DFT results

rhombohedral AlBNSb in R3m, #160
functional: DFT-PBEsol
formation enthalpy: -0.23 eV/atom

tetragonal VWO5 in I4mm, #107
functional: DFT-PBE
formation enthalpy: -2.07 eV/atom

monoclinic GaLuO3 in Cm, #8
functional: PBE+D3
remark: doubtful: it includes the strain energy of another functional's geometry
formation enthalpy: -2.64 eV/atom

PbZnTe2 in P63mc
functional: AM05
formation enthalpy: -0.18 eV/atom